Computed values

r²SCAN predicts that tetragonal AlTa14 (space group P42/mnm) has a plasma frequency of 1.99 eV, a rms Fermi velocity of 2.04 ×10⁵ m/s, a resistivity times mean free path of 27.8 ×10⁻¹⁶ Ω m², a lowest plasma frequency of 1.99 eV, a highest plasma frequency of 2.00 eV and a resistivity times mean free path along best axis of 26.8 ×10⁻¹⁶ Ω m².

r²SCAN predicts that monoclinic In3Si2Y2 (space group C2/m) has a plasma frequency of 4.26 eV, a rms Fermi velocity of 7.62 ×10⁵ m/s, a resistivity times mean free path of 21.5 ×10⁻¹⁶ Ω m², a lowest plasma frequency of 3.81 eV, a highest plasma frequency of 4.57 eV and a resistivity times mean free path along best axis of 19.1 ×10⁻¹⁶ Ω m².

r²SCAN gives tetragonal Al2HfNb2 (space group P4/mbm) a plasma frequency of 4.07 eV, a rms Fermi velocity of 4.49 ×10⁵ m/s, a resistivity times mean free path of 13.8 ×10⁻¹⁶ Ω m², a lowest plasma frequency of 2.48 eV, a highest plasma frequency of 6.12 eV and a resistivity times mean free path along best axis of 6.32 ×10⁻¹⁶ Ω m².

r²SCAN predicts that ZrTi2ZnC (space group P4/mmm) has a plasma frequency of 2.14 eV, a rms Fermi velocity of 2.42 ×10⁵ m/s, a resistivity times mean free path of 28.5 ×10⁻¹⁶ Ω m², a lowest plasma frequency of 2.02 eV, a highest plasma frequency of 2.37 eV and a resistivity times mean free path along best axis of 25.1 ×10⁻¹⁶ Ω m².

r²SCAN gives hexagonal Al3Ga2Hf3Ni (space group P-62m) a plasma frequency of 3.39 eV, a rms Fermi velocity of 3.41 ×10⁵ m/s, a resistivity times mean free path of 15.9 ×10⁻¹⁶ Ω m², a lowest plasma frequency of 2.67 eV, a highest plasma frequency of 3.69 eV and a resistivity times mean free path along best axis of 13.6 ×10⁻¹⁶ Ω m².

r²SCAN gives monoclinic IrNi2Pt2Rh4 (space group C2/m) a plasma frequency of 4.81 eV, a rms Fermi velocity of 3.28 ×10⁵ m/s, a resistivity times mean free path of 7.89 ×10⁻¹⁶ Ω m², a lowest plasma frequency of 4.41 eV, a highest plasma frequency of 5.11 eV and a resistivity times mean free path along best axis of 7.34 ×10⁻¹⁶ Ω m².

r²SCAN gives C15 ZrV2 (space group Fd-3m) a plasma frequency of 3.29 eV, a rms Fermi velocity of 2.27 ×10⁵ m/s and a resistivity times mean free path of 11.1 ×10⁻¹⁶ Ω m².

r²SCAN predicts that tetragonal CaIn5Ni (space group P4/mmm) has a plasma frequency of 5.58 eV, a rms Fermi velocity of 8.84 ×10⁵ m/s, a resistivity times mean free path of 14.7 ×10⁻¹⁶ Ω m², a lowest plasma frequency of 4.90 eV, a highest plasma frequency of 5.89 eV and a resistivity times mean free path along best axis of 13.5 ×10⁻¹⁶ Ω m².